HSE06 run on near-interface V_O, SiO₂ on the polar faces of GaN, 1.8 Å into the amorphous SiO2 from interface 2, the N face, (000-1), of GaN against SiO2, at a site bonded to 1 Ga + 1 Si (remark: one site in one model; the defect moves or rebonds away from this site; this method missed its lab check) finished: isotropic Ga-69 hyperfine coupling constant of the atom with the largest spin density, charge state +1 = 3597.3 MHz
HSE06 run on near-interfacial V_O in an amorphous Al₂O₃/InGaZnO₄ bilayer, both layers amorphous, interface 1, depth 1.2 Å into a-Al₂O₃, CN(Al) = 2, CN(Ga) = 1 (remark: one site in one model; this method missed its lab check) finished: isotropic Ga-69 hyperfine coupling constant of the atom with the largest spin density, charge state +1 = 2643.9 MHz
HSE06 run on interstitial H near Si₃N₄-covered polar faces of Al₀.₂₅Ga₀.₇₅N, 1.4 Å into the amorphous Si3N4 from interface 1, the metal face, (0001), of Al0.25Ga0.75N against Si3N4, bonded to 1 N at charge +1, bonded to 1 Si at charge -1 (remark: one site in one model; the H stays a proton, with its electrons on the stack's own atoms; this method missed its lab check) finished: isotropic Ga-69 hyperfine coupling constant of the atom with the largest spin density, charge state 0 = 3302.9 MHz
HSE06 run on vacant O site with 2 N occupying 2 adjacent O sites, near the amorphous HfO₂/amorphous InGaZn₄O₇ interface, 0.6 Å from interface 1 on the amorphous InGaZn₄O₇ side (remark: one site in one model; this method missed its lab check) finished: isotropic Ga-69 hyperfine coupling constant of the atom with the largest spin density, charge state -1 = 1419.2 MHz
HSE06 run on near-interfacial V_O in an amorphous Al₂O₃/InGa₃Zn₂O₈ bilayer, both layers amorphous, interface 1, depth 4.0 Å into a-InGa₃Zn₂O₈, CN(Ga) = 2, CN(In) = 1 (remark: one site in one model; this method missed its lab check) finished: isotropic Ga-69 hyperfine coupling constant of the atom with the largest spin density, charge state +1 = 1843.2 MHz
HSE06 run on O vacancy close to the GaN(0001)/Al₂O₃ interface, Al₂O₃/GaN interface #1 (Ga-polar, (0001)), 2.7 Å on the amorphous Al₂O₃ side, bonded to 3 Al (remark: one site in one model; the carrier is trapped on other atoms nearby; this method missed its lab check) finished: isotropic Ga-69 hyperfine coupling constant of the atom with the largest spin density, charge state +1 = 1182.6 MHz